Simulation summary

| Formula | Space group | Theory | Computed band gap [eV] |
|---|---|---|---|
| GeMn₈ | I4/mmm | r2SCAN | 0.00 |
| NaBi2VO6 | Cc | G0W0 with spin-orbit coupling | 4.16 |
| NNb₄P₃ | Pmm2 | r2SCAN+rVV10 | 0.00 |
| SrLa2CuO5 | C2/m | r2SCAN | 1.08 |
| Mn₆NbV₂ | I4/mmm | r2SCAN | 0.00 |
| Sr5GeAs2 | Pnma | HSE06 | 0.74 |
| Tc2ZnSi3 | Amm2 | HSE06 | 0.80 |
| FeHMnO₃ | Pnnm | r2SCAN+U+rVV10 | 0.98 |
| Ag₂O₅RuSc | P1̄ | r2SCAN | 0.32 |
| carbon dioxide | P4₂/mnm | r2SCAN | 7.29 |
| B₃PS₂ | R3m | r2SCAN+rVV10 | 1.36 |
| K₂Te₃Ti | Cmc2₁ | r2SCANh | 1.30 |
| F₁₂InLi₃Y₂ | C2/c | G0W0 with spin-orbit coupling | 9.73 |
| Li₅Nb₆O₁₈ | P1 | HSE06 | 2.31 |
| Pd₂S₄Si | P4/nmm | HSE06 with spin-orbit coupling | 1.48 |
| CCl₇Tc | P2₁/c | r2SCAN+rVV10 | 1.66 |